According to r2SCAN molecular dynamics, the recoil ejection of SiH2 from the surface of Si0.5Ge0.5(100)-(2×1):H surface (initially one H per dimer atom) with HF added at a coverage of 2.4 nm⁻² (COM kick to SiH2 along the outward normal, E_recoil = 5.216 eV, 2 Si-Ge bonds to slab, group's Si at depth 2.95 Å from topmost atom, A_cell = 1.22 nm², T = 0 K, one run) has a SiH2 center-of-mass kinetic energy along the surface normal at 145.3 fs of 0.40 eV, a SiH2 center-of-mass kinetic energy along the surface normal at 178.3 fs of 0.33 eV, a SiH2 center-of-mass kinetic energy along the surface normal at 214.3 fs of 0.27 eV, a SiH2 center-of-mass kinetic energy along the surface normal at 253.3 fs of 0.24 eV and a SiH2 center-of-mass kinetic energy along the surface normal at 296.8 fs of 0.19 eV.